DFT results

Task: estimate the r2SCAN+U+rVV10 result for RbSn2VBr8 in P-1.
Answer: convex hull distance ΔE_hull 40 meV/atom, D_calc 4.33 g/cm^3 and energy of formation including the spin-orbit interaction -1.092 eV/atom

Q: What does r2SCAN+rVV10 give for C9H9Br3N2O3 in P-1?
A: The convex hull distance ΔE_hull is 284 meV/atom, the cohesive energy per atom is 4.61 eV/atom and the D_calc is 2.36 g/cm^3.

Q: What does r2SCAN meta-GGA give for Y2NiGe6 in Amm2?
A: The V/N is 19 Å^3/atom.

Q: What does r2SCAN+rVV10 give for C4H7LiO2 in P2_1/c?
A: The elastic shear modulus is 6.7 GPa, the modulus of elasticity is 17.2 GPa, the Poisson's ratio ν is 0.29, the D_calc is 1.28 g/cm^3, the inverse volume compressibility is 12.7 GPa and the universal elastic anisotropy index is 1.6.

Q: What does HSE06 hybrid DFT give for CdS2O6F2 in P-3?
A: The calculated smallest direct band-gap energy Eg,dir is 7.37 eV and the calculated band gap with SOC is 6.56 eV.

Task: estimate the r2SCAN meta-GGA result for TiTa4Ir5 in P4/mmm (remark: metallic, and in good metals electrons carry most of the heat).
Answer: ratio of bulk to shear moduli (K/G) 2.56, longitudinal elastic wave velocity (vl) 4.87 km/s, shear-wave speed cs 2.47 km/s, average sound velocity 2.77 km/s, Debye temperature θD 330 K and minimum lattice thermal conductivity κ_min 0.87 W/m·K

Q: What does r2SCAN meta-GGA give for Ti2Cu3 in I4/mmm?
A: The resistivity–mean free path product along the worst axis is 41.9 ×10⁻¹⁶ Ω m².

Q: What does r2SCAN meta-GGA give for PdAu2Ga6 in Immm?
A: The average Pd Bader charge is -0.95 e, the average Au Bader charge is -1.13 e and the average Ga Bader charge is 0.54 e.

Task: estimate the r2SCAN+rVV10 result for C24H23NO5S in P1.
Answer: average C Bader charge 0.20 e, average H Bader charge 0.10 e, average O Bader charge -1.22 e, average N Bader charge -1.31 e and average S Bader charge 0.28 e

Task: estimate the r2SCAN meta-GGA result for LaPd2Si in Cmcm.
Answer: absorption cross section per unit volume of a small sphere in water from 400 to 700 nm 22 μm²/μm³ and absorption cross section per unit volume of a small sphere in water from 700 to 1350 nm 7.7 μm²/μm³

Task: estimate the r2SCAN meta-GGA result for Pr3Si2O8Cl in C2/c.
Answer: electron effective mass m* 1.00 m0

Task: estimate the r2SCAN meta-GGA result for Mg3Ni2Ga9 in Immm.
Answer: lightness (L*) 84, colour parameter a* 0.00, CIE 1976 b* coordinate 1 and CIELAB chroma C* 1

Task: estimate the r2SCAN meta-GGA result for Hf3Cu2 in I4/mmm.
Answer: calculated band gap with SOC 0.00 eV

Task: estimate the r2SCAN meta-GGA result for chi-WCo3.
Answer: avg. Bader vol. (W) 13.5 Å3 and avg. Bader vol. (Co) 10.8 Å3

Task: estimate the r2SCAN meta-GGA result for Zr3Al5 in Cmcm.
Answer: V/N 18 Å^3/atom

Task: estimate the r2SCAN meta-GGA result for La2Ru3RhSi4 in P-4m2.
Answer: PDOS(EF) of lanthanum 5d orbitals per eV per atom of La 0.62, PDOS(EF) of lanthanum 4f orbitals per eV per atom of La 0.067, PDOS(EF) of ruthenium 4d orbitals per eV per atom of Ru 0.42, PDOS(EF) of rhodium 4d orbitals per eV per atom of Rh 0.24 and PDOS(EF) of silicon 3p orbitals per eV per atom of Si 0.23